DFT results

- Ba2HfS2Se2 in I4/mmm, #139, (100) slab, 7.4-Å-thick slab: GGA-PBEsol electron affinity χ 3.42 eV
- HIOPb in C2/m, #12, atomically thin sheet, 1 ML: rVV10 electron affinity χ 3.34 eV
- SrSiO3 in Pna21, (010) surface, 22.5 Å film: r2SCAN+D3(BJ)-ATM electron affinity χ 1.15 eV
- YLuS3 (yttrium lutetium sulfide) in Cmcm, #63, (110) slab, 10.7-Å-thick slab: r2SCAN meta-GGA electron affinity χ 4.32 eV